Calculated properties

Nb4CuAl (space group I422) by HSE06 hybrid DFT -> volume 16.6 Å³ per atom
zinc-blende magnesium selenide (space group No. 216), +1.5% equibiaxial strain in (111) by PET-MAD-S 1.6 (machine-learned potential) -> volume 26.9 Å³ per atom
ordered SrSe₀.₅Te₀.₅ (space group No. 123) by r2SCAN meta-GGA -> volume 34.5 Å³ per atom
Ga₃AlP₃Sb (space group No. 38) by HSE06 hybrid DFT -> volume 22.4 Å³ per atom